transition-state theory on r²SCAN+rVV10 predicts that (cyclopentadienyl)tris(dimethylamido)hafnium adsorbed on a full inhibitor layer of pyrrole (bound by pyrrole → C4H4N* + ½ H2; 4.0 per nm²) on Cu(111) (clean surface) (simulation cell cross-section 1.48 nm²) (remark: not checked against measurements; with estimated vibrations) has an Arrhenius desorption activation energy of the intact molecule at 250 °C of 0.81 eV, a log10 of the pre-exponential factor for molecular desorption in s⁻¹ at 250 °C of 19.1, a 150 °C rate constant for desorption as the intact molecule, as log10(k/s⁻¹) of 9.5, a 250 °C rate constant for desorption as the intact molecule, as log10(k/s⁻¹) of 11.3 and a 350 °C rate constant for desorption as the intact molecule, as log10(k/s⁻¹) of 12.6. transition-state theory on rev-vdW-DF2//r²SCAN+rVV10 gives WF6 adsorbed on TiN(111) ending in a complete oxygen layer at the would-be nitrogen sites, with every third O atom bonded to H (simulation cell cross-section 0.93 nm²) (remark: not checked against measurements; crowded by its periodic images; the adsorbed molecule is an ion) an Arrhenius desorption activation energy of the intact molecule at 250 °C of 0.68 eV, a 150 °C rate constant for desorption as the intact molecule, as log10(k/s⁻¹) of 7.3, a 250 °C rate constant for desorption as the intact molecule, as log10(k/s⁻¹) of 8.8, a 350 °C rate constant for desorption as the intact molecule, as log10(k/s⁻¹) of 9.9 and a 450 °C rate constant for desorption as the intact molecule, as log10(k/s⁻¹) of 10.6. transition-state theory on HSE06-D3(BJ)//r²SCAN+rVV10 gives AsH3 adsorbed on a-Al2O3 (7.2 OH/nm²) (simulation cell cross-section 1.11 nm²) (remark: not checked against measurements; one patch of a glass that a learned potential made; the slab has a lower form) an Arrhenius desorption activation energy of the intact molecule at 250 °C of 0.36 eV, a 150 °C rate constant for desorption as the intact molecule, as log10(k/s⁻¹) of 10.7, a 250 °C rate constant for desorption as the intact molecule, as log10(k/s⁻¹) of 11.5, a 350 °C rate constant for desorption as the intact molecule, as log10(k/s⁻¹) of 12.1 and a 450 °C rate constant for desorption as the intact molecule, as log10(k/s⁻¹) of 12.4. transition-state theory on ωB97M-V//r²SCAN+rVV10 predicts that HfCl4 adsorbed on a full inhibitor layer of trimethoxy(phenyl)silane (bound by SiPh(OMe)3 + H* → SiC8H11O2* + CH4O; 2.5 per nm²) on a-HfO2 (6.7 OH/nm²) (simulation cell cross-section 1.19 nm²) (remark: not checked against measurements; one patch of a glass that a learned potential made; with estimated vibrations) has an Arrhenius desorption activation energy of the intact molecule at 250 °C of 1.13 eV, a 150 °C rate constant for desorption as the intact molecule, as log10(k/s⁻¹) of 5.2, a 250 °C rate constant for desorption as the intact molecule, as log10(k/s⁻¹) of 7.8 and a 350 °C rate constant for desorption as the intact molecule, as log10(k/s⁻¹) of 9.5. transition-state theory on optB88-vdW//r²SCAN+rVV10 predicts that aniline adsorbed on H-terminated Co(0001) with one H atom in every fcc hollow (simulation cell cross-section 0.84 nm²) (remark: not checked against measurements) has an Arrhenius desorption activation energy of the intact molecule at 250 °C of 0.67 eV, a 150 °C rate constant for desorption as the intact molecule, as log10(k/s⁻¹) of 8.6, a 250 °C rate constant for desorption as the intact molecule, as log10(k/s⁻¹) of 10.1, a 350 °C rate constant for desorption as the intact molecule, as log10(k/s⁻¹) of 11.2 and a 450 °C rate constant for desorption as the intact molecule, as log10(k/s⁻¹) of 11.9. transition-state theory on rev-vdW-DF2//r²SCAN+rVV10 predicts that 3-hexyne adsorbed on bare Pt(111) (1.07 nm² cell) (remark: this method missed its lab check on desorption; its electronic state is in doubt) has an Arrhenius desorption activation energy of the intact molecule at 250 °C of 2.79 eV, a 150 °C rate constant for desorption as the intact molecule, as log10(k/s⁻¹) of -14.4, a 250 °C rate constant for desorption as the intact molecule, as log10(k/s⁻¹) of -8.0, a 350 °C rate constant for desorption as the intact molecule, as log10(k/s⁻¹) of -3.7 and a 450 °C rate constant for desorption as the intact molecule, as log10(k/s⁻¹) of -0.6. transition-state theory on optB88-vdW//r²SCAN+rVV10 gives WF6 adsorbed on methylated amorphous SiO2 with 2.8 Si-CH3/nm² and 1.4 OH/nm² (model of SiOCH) (simulation cell cross-section 1.45 nm²) (remark: not checked against measurements; one patch of a glass that a learned potential made; the slab may have a lower form) an Arrhenius desorption activation energy of the intact molecule at 250 °C of 0.50 eV, a 150 °C rate constant for desorption as the intact molecule, as log10(k/s⁻¹) of 9.6, a 250 °C rate constant for desorption as the intact molecule, as log10(k/s⁻¹) of 10.8, a 350 °C rate constant for desorption as the intact molecule, as log10(k/s⁻¹) of 11.5 and a 450 °C rate constant for desorption as the intact molecule, as log10(k/s⁻¹) of 12.0. transition-state theory on r²SCAN+rVV10 gives H2 adsorbed on a full inhibitor layer of ethanol (bound by EtOH → C2H5O* + ½ H2; 5.7 per nm²) on bare Ru(0001) (1.57 nm² cell) (remark: this method missed its lab check on layers' densities and losses; includes a rearrangement of the surface; the adsorbed molecule has a nearly broken bond) an Arrhenius desorption activation energy of the intact molecule at 250 °C of 0.21 eV, a log10 of the pre-exponential factor for molecular desorption in s⁻¹ at 250 °C of 14.9, a 150 °C rate constant for desorption as the intact molecule, as log10(k/s⁻¹) of 12.4 and a 250 °C rate constant for desorption as the intact molecule, as log10(k/s⁻¹) of 12.9. transition-state theory on rev-vdW-DF2//r²SCAN+rVV10 gives diethylzinc adsorbed on a full inhibitor layer of (dimethylamino)trimethylsilane (bound by SiMe3(NMe2) → SiC5H14N* + ½ H2; 2.0 per nm²), less one molecule per cell, on Mo(110) (clean surface) (simulation cell cross-section 1.54 nm²) (remark: not checked against measurements; with estimated vibrations) an Arrhenius desorption activation energy of the intact molecule at 250 °C of 1.73 eV, a 150 °C rate constant for desorption as the intact molecule, as log10(k/s⁻¹) of -2.8, a 250 °C rate constant for desorption as the intact molecule, as log10(k/s⁻¹) of 1.1 and a 350 °C rate constant for desorption as the intact molecule, as log10(k/s⁻¹) of 3.8. transition-state theory on r²SCAN+rVV10 gives HfCl4 adsorbed on a full inhibitor layer of butylphosphonic acid (bound by BuPO3H2 → PC4H10O3* + ½ H2; 5.4 per nm²), less one molecule per cell, on W(110) (clean surface) (simulation cell cross-section 1.48 nm²) (remark: not checked against measurements; the adsorbed precursor has a lower state, perhaps behind a barrier; the reference layer relaxed to a lower form; with estimated vibrations) an Arrhenius desorption activation energy of the intact molecule at 250 °C of 0.42 eV, a log10 of the pre-exponential factor for molecular desorption in s⁻¹ at 250 °C of 16.5, a 150 °C rate constant for desorption as the intact molecule, as log10(k/s⁻¹) of 11.5, a 250 °C rate constant for desorption as the intact molecule, as log10(k/s⁻¹) of 12.5 and a 350 °C rate constant for desorption as the intact molecule, as log10(k/s⁻¹) of 13.1. transition-state theory on rev-vdW-DF2//r²SCAN+rVV10 predicts that bis(cyclopentadienyl)ruthenium adsorbed on a-TiO2 (4.1 OH/nm²) (simulation cell cross-section 1.46 nm²) (remark: not checked against measurements; one patch of a glass that a learned potential made) has an Arrhenius desorption activation energy of the intact molecule at 250 °C of 0.81 eV, a 150 °C rate constant for desorption as the intact molecule, as log10(k/s⁻¹) of 6.7, a 250 °C rate constant for desorption as the intact molecule, as log10(k/s⁻¹) of 8.6, a 350 °C rate constant for desorption as the intact molecule, as log10(k/s⁻¹) of 9.8 and a 450 °C rate constant for desorption as the intact molecule, as log10(k/s⁻¹) of 10.7. transition-state theory on optB88-vdW//r²SCAN+rVV10 gives HfI4 adsorbed on Cu2O(100) with 5.6 bridging OH/nm² (model of native copper oxide) (simulation cell cross-section 1.43 nm²) (remark: not checked against measurements; includes a rearrangement of the surface) an Arrhenius desorption activation energy of the intact molecule at 250 °C of 1.67 eV, a 150 °C rate constant for desorption as the intact molecule, as log10(k/s⁻¹) of -2.1, a 250 °C rate constant for desorption as the intact molecule, as log10(k/s⁻¹) of 1.8, a 350 °C rate constant for desorption as the intact molecule, as log10(k/s⁻¹) of 4.3 and a 450 °C rate constant for desorption as the intact molecule, as log10(k/s⁻¹) of 6.2.